Compound & System & Functional & Remark & Activation barrier (from the adsorbed state) [eV] & Reverse barrier (from the adsorbed products) [eV] \\
\hline
α-cristobalite SiO2(101) with 4.9 single silanols per nm² & reaction O-H* + Cr(acac)3 → O-Cr(acac)2* + Hacac (first ligand exchange), 1.63 nm² cell & rev-vdW-DF2//r2SCAN+rVV10 & r2SCAN+rVV10 missed its lab check on barriers; the saddle may be that of another motion & 1.26 & 1.04 \\